Simulation summary

We ran PW91 on the (110) surface of zinc-blende CdS (space group F-43m) (6.2 Å film) and found that its theoretical minimum vertical band gap is 1.758 eV. As measured, bulk CdS (sphalerite, F-43m) has a band gap of 2.42 eV (298 K).
We ran revPBE on ordered Mg₀.₅Zn₀.₅O(1 1 0) surface (space group P4/mmm) (slab thickness = 8.5 Å) and found that its ionization potential (IP) is 4.4 eV.
When AuBe(0 0 1) surface (space group P2₁3) (slab thickness = 7.0 Å) is calculated with PBEsol+D3(BJ) (remark: doubtful: it includes the strain energy of another functional's geometry), the E_surf is 2.3 J/m².
When C substituting for Ge in a sheet of GeSe (under +0.75% of biaxial strain in its plane, 1 in 16) is calculated with GGA-PBE, the theoretical largest energy gap near the Fermi level is 0.939 eV and the theoretical energy gap between occupied and unoccupied states is 0.939 eV.